Computed values

PBEsol run on ScAlTa2O8 [P1] (remark: doubtful) finished: harmonic average of the effective mass of holes over crystal directions = 3.340 m_0
r²SCAN run on ordered MgHf0.25Zr0.25Ti0.5O3 [No. 146] finished: harmonic average of the effective mass of holes over crystal directions = 3.332 m_0, energy relative to the composition-weighted average of Mg2ZrTiO6 and Mg2HfTiO6 in their R3 forms = 0.614 meV atom⁻¹
PBEsol run on ordered Al2Se2Te0.5S0.5 [No. 25] finished: harmonic average of the effective mass of holes over crystal directions = 1.448 m_0
r²SCAN run on ZrGeO4 [No. 14] finished: harmonic average of the effective mass of holes over crystal directions = 1.929 m_0
TM run on Li2HfBr6 [No. 162] (remark: doubtful) finished: harmonic average of the effective mass of holes over crystal directions = 1.386 m_0
PBEsol run on Sr3V2O8 [No. 5] (remark: doubtful) finished: harmonic average of the effective mass of holes over crystal directions = 2.040 m_0
LDA run on Sc5GaN6 [No. 12] finished: harmonic average of the effective mass of holes over crystal directions = 0.396 m_0
r2SCAN+rVV10 run on CaPb2Te3 [No. 71] finished: harmonic average of the effective mass of holes over crystal directions = 0.172 m_0
r2SCAN+rVV10 run on NiV2F12 [No. 2], 2D sheet, 1 layer (remark: doubtful) finished: harmonic average of the effective mass of holes over crystal directions = 8.258 m_0
BEEF-vdW run on PbO [No. 62], 2D sheet, 1 layer finished: harmonic average of the effective mass of holes over crystal directions = 0.595 m_0
GLLB-SC run on SrPb2Se3 [Immm] finished: harmonic average of the effective mass of holes over crystal directions = 0.297 m_0
r2SCAN+D3(BJ) run on In2SeS4 [No. 12] finished: harmonic average of the effective mass of holes over crystal directions = 1.130 m_0